WPO5 in P4/nmm
functional: DFT-PBE
remark: doubtful: it includes the strain energy of another functional's geometry
formation energy from the elements: -2.02 eV/atom

SnHfGe2 in R3m
functional: DFT-PBE
remark: doubtful
electronic density of states near the Fermi level (within about 0.2 eV): 0.144 states/eV per atom